First-principles data

We ran r²SCAN+rVV10 with HSE06 band edges on the point defect V_As in ordered KMgAs0.5P0.5 [P4mm] and found that its (+2/+1) charge transition level above the VBM is 0.49 eV, its (+2/+1) charge transition level below the CBM is 1.78 eV, its (+1/0) charge transition level above the VBM is 2.04 eV and its (+1/0) charge transition level below the CBM is 0.23 eV.